## ZrRu2 (space group Fd-3m)
r2SCAN meta-GGA results
ħω_p (intraband, unscreened): 2.58 eV
lowest bare plasma energy over all polarisations: 2.53 eV
lowest plasmon frequency: 10.22 eV
localized surface plasmon resonance quality factor −ε<sub>1</sub>/ε<sub>2</sub> at 633 nm: 0.23
solar absorptivity of the opaque material: 29 %
VLT (10 nm film): 8 %

## Ir<sub>4</sub>ScCa<sub>2</sub>Ge<sub>3</sub> (space group P-4m2, tetragonal)
r2SCAN meta-GGA results
ħω_p (intraband, unscreened): 3.24 eV
lowest bare plasma energy over all polarisations: 2.69 eV
lowest plasmon frequency: 15.66 eV
solar absorptivity of the opaque material: 50 %
VLT (10 nm film): 29 %
bandwidth of hyperbolic dispersion: 0.00 eV

## TiWMoMn (space group F-43m)
r2SCAN meta-GGA results
ħω_p (intraband, unscreened): 5.22 eV
lowest plasmon frequency: 10.80 eV
solar absorptivity of the opaque material: 39 %
VLT (10 nm film): 13 %
average imaginary part of the interband relative permittivity (800–2500 nm): 40

## Zn<sub>3</sub>Sc<sub>3</sub>N (space group Fd-3m, cubic)
r2SCAN meta-GGA results
ħω_p (intraband, unscreened): 1.67 eV
lowest plasmon frequency: 13.26 eV
localized surface plasmon resonance quality factor −ε<sub>1</sub>/ε<sub>2</sub> at 633 nm: 0.27
solar absorptivity of the opaque material: 47 %
VLT (10 nm film): 35 %
average imaginary part of the interband relative permittivity (800–2500 nm): 33